DFT results

DFT (r2SCAN) gives Sr on Zr's site in ZrSiO4 (I41/amd) a number of singly occupied orbitals in the 0 charge state of 0.0, a number of singly occupied orbitals in the -1 charge state of 1 and a number of singly occupied orbitals in the -2 charge state of 0.0.
DFT (r2SCAN) predicts that interstitial Fe in HfZrO4 (P21) (an ordered alloy) (remark: a lower state may be missing) has a number of singly occupied orbitals in the +5 charge state of 3, a number of singly occupied orbitals in the +4 charge state of 2, a number of singly occupied orbitals in the +3 charge state of 1, a number of singly occupied orbitals in the +1 charge state of 3, a number of singly occupied orbitals in the -1 charge state of 1 and a number of singly occupied orbitals in the -2 charge state of 0.0.
DFT (r2SCAN) predicts that Fe on C's site in Si2CN4 (Aea2) has a number of singly occupied orbitals in the -3 charge state of 3 and a m<sub>loc</sub>(Fe), q = -3, PAW-sphere projection of 2.76 μ_B.
DFT (r2SCAN) predicts that B on O's site in MgZnO2 (Pmc21) (an ordered alloy, on the 2a site with 2 Mg + 2 Zn neighbours at a mean 1.98 Å) has a number of singly occupied orbitals in the +5 charge state of 0.0, a number of singly occupied orbitals in the +3 charge state of 0.0, a number of singly occupied orbitals in the +2 charge state of 1, a number of singly occupied orbitals in the +1 charge state of 0.0 and a m<sub>loc</sub>(B), q = +2, PAW-sphere projection of 0.19 μ_B.
DFT (r2SCAN) gives Rh on Ga's site in Ga7AlAs8 (F-43m) (an ordered alloy, on the 4a site with 4 As neighbours at a mean 2.46 Å) (remark: the spin is unsure) a number of singly occupied orbitals in the +2 charge state of 0.0, a number of singly occupied orbitals in the +1 charge state of 1, a number of singly occupied orbitals in the 0 charge state of 0.0, a number of singly occupied orbitals in the -1 charge state of 1, a number of singly occupied orbitals in the -2 charge state of 2 and a m<sub>loc</sub>(Rh), q = +1, PAW-sphere projection of 0.45 μ_B.